Calculated properties

We ran rMS-RPBEl on Ca2HfFeO6 (Fm-3m, cubic) and found that its formation energy per atom is -2.46 eV per atom.